Calculated properties

At the rev-vdW-DF2 level, scission of SiFI₂* into SiFI* and I* on the (100) face of the δ phase of Ni₂Si terminated by Ni (axes b < a < c) (remark: not checked against measurements; an adsorbate has partly split) shows a reaction energy with each species adsorbed separately of -0.64 eV.
At the HSE06-D3(BJ)//r2SCAN+rVV10 level, the reaction Ge (second layer) + Si (top layer) → Ge (top layer) + Si (second layer) (direct exchange between the top two layers; the two bonded atoms swap places directly, with no adatom or vacancy to help) on clean Si(001)-2×1, strained by +1.5% in its plane (2.44 nm² cell) (remark: not checked against measurements; a bare dimer is flat rather than buckled in some state; on this stretched face a flat dimer may be lower) shows a ΔrE of -0.29 eV.
At the optB88-vdW//rev-vdW-DF2 level, SiI₃* -> SiI₂* + I* on IrSi(011) with Si termination, in the b < a < c setting (remark: not checked against measurements) shows a reaction energy with each species adsorbed separately of -0.79 eV.
According to rev-vdW-DF2//r2SCAN+rVV10, the reaction SiMe3(NMe2) → SiMe3* + NMe2* (with further changes of bonds; SiMe3(NMe2) = (dimethylamino)trimethylsilane) on Cu2O(100) with 5.6 bridging OH per nm² (a model of copper's native oxide) (1.43 nm² cell) (remark: not checked against measurements; other bonds change too) has a reaction energy to the adsorbed products, relative to the separated reactants of -1.16 eV.
According to rev-vdW-DF2, SiF₄* → SiF₃* + F* on the Si-terminated (10-11) surface of hexagonal MoSi₂ (remark: not checked against measurements) has a reaction energy with each species adsorbed separately of -0.29 eV.
At the rev-vdW-DF2//r2SCAN+rVV10 level, the reaction [C2H5O]* + Ru(EtCp)2 → EtCp* + [C2H5O]Ru(EtCp) (Ru(EtCp)2 = bis(ethylcyclopentadienyl)ruthenium) at a full inhibitor layer of ethanol (bound by EtOH → C2H5O* + ½ H2; 5.7 per nm²) on bare Ru(0001) (1.57 nm² cell) (remark: not checked against measurements; the separated products may be too high) shows a reaction energy including product desorption, relative to the separated reactants of 2.59 eV.
At the RPBE//rev-vdW-DF2 level, the elementary step CH₃Cl* → CH₃* + Cl* at the Co/Si-terminated (110) surface of CoSi₂ (remark: not checked against measurements) shows a reaction energy with each species adsorbed separately of -1.06 eV.
According to optB88-vdW//rev-vdW-DF2, the reaction Al(CH3)* + H* → Al* + CH4* on Al-terminated Al3Ti(110) (remark: this method puts whole depositions too far uphill) has a reaction energy with each species adsorbed separately of 0.03 eV.